## CaSc2Cu4Si4 (space group Immm, no. 71)
DFT (r2SCAN) results
volume: 15.6 Å³ per atom

## MgInMoF6 (space group P-31c, no. 163)
r2SCAN+U shifted to the HSE06 gap results
refractive index at 589 nm (across c): 1.68
refractive index at 589 nm (along c): 1.65